First-principles data

formula & symmetry & functional & ion-clamped dielectric constant (r²SCAN) \\
\hline
delafossite copper scandium oxide & R$\bar{3}$m, rhombohedral & r2SCAN & 5.51 \\